Computed values

Crystal & Case & Theory & Remark & ΔE$_{B}$(Zn 2p) with respect to the pristine-film Zn average [eV] \\
\hline
a-InGaZnO$_{4}$ at a low density of 5.53 g/cm³ & Zn atom (neighbours O at 1.90, 1.98 and 2.05 Å; H at 1.63 Å; nearest metal In at 3.26 Å; 1.63 Å from the defect) at an O vacancy holding two H (charge 0; as two H on metals; the missing O was bonded to 1 In, 1 Ga and 1 Zn; nearest metals Zn at 2.6 Å, In at 2.6 Å, Ga at 2.7 Å, Zn at 2.9 Å and Zn at 3.2 Å) & HSE06 ΔSCF on r2SCAN geometries & not checked against measurements; a learned potential made the glass & -0.12 \\